Computed values

[DFT-r2SCAN] fcc iridium, shear strain of +4.5% between the [110] and [001] directions: calculated VBM–CBM gap = 0.0 eV; vs measured: unstrained Ir (fcc, Fm-3m): band gap 0 eV (a metal, no gap)
[PET-OMat-S (machine-learned potential)] Co2NbGe2 (space group I4/mmm, no. 139): VRH shear modulus G = 61.16 GPa, Hill-averaged Young's modulus = 164.0 GPa, C11 = 240.4 GPa, C12 = 137.4 GPa, C13 = 131.3 GPa, C33 = 267.5 GPa
[SevenNet-0 (machine-learned potential)] Ta10FeCo (space group I4/mmm, no. 139): B_0 = 205 GPa
[DFT-r2SCAN] Hf4N3 (space group C2/m): ρ_calc = 13.58 g/cc, mean NN distance = 2.220 Å, a-axis lattice constant = 10.66 Å, lattice constant b = 3.203 Å, length of lattice vector c = 5.517 Å, lattice angle β of the conventional cell = 100.9 degrees